Computed values

1. MgZn₂S₂Se [#8], Va_Zn[0] (next to 2 S and 2 Se), supercell size: 36 atoms, reference: pure elements: PBEsol (remark: doubtful) energy of formation 4.01 eV
2. Na₆Ca₃Ge₃Se₂Br₁₆ [#1], distant pair: PBEsol pairwise interaction energy ΔE_int (positive = repulsive) -0.437 eV
3. Sc₃SnCN [#164], Sc_Sn[0], supercell size: 36 atoms, reference: pure elements: HSE06 (remark: doubtful: it includes the strain energy of another functional's geometry) energy of formation 1.27 eV
4. MgZnPb₆S₈ [#2]: r2SCAN (remark: doubtful: it includes the strain energy of another functional's geometry) ΔHf -0.75 eV/atom
5. Sc₃Ta₂NbC₆ [#12], (010) slab, thickness t = 14.3 Å: MS-PBEl work function Φ 3.52 eV
6. Ti₂RhNiSb₂ [#160], (112̄0) slab, thickness t = 10.5 Å: PBEsol net spin moment 0.08 μB/atom
7. SrNi₆P₂ [#123], Va_Ni[0] (14-fold site), supercell size: 36 atoms, reference: pure elements: r2SCAN energy of formation 0.96 eV
8. ScRhCuAl [#216], (110) slab, thickness t = 10.9 Å: HSE06 (remark: doubtful: it includes the strain energy of another functional's geometry) surface energy σ 1.44 J/m2
9. NiSbAs [#31], (100) slab, thickness t = 9.3 Å: HSE06 computed energy band gap 0.00 eV
10. ZrTi₂MoN₂ [#10], O_N (next to 4 Ti and 2 Zr), substitution level 1/8: r2SCAN D(E) averaged from about 0.4 eV below to about 0.4 eV above EF 0.480 states/eV per atom
11. K₂Sn₃Te₅ [#12], (100) slab, thickness t = 13.6 Å: HSE06 conduction band minimum below the vacuum level 3.40 eV
12. WNb₆ [#12]: WC D(E) averaged from about 0.4 eV below to about 0.4 eV above EF 1.239 states/eV per atom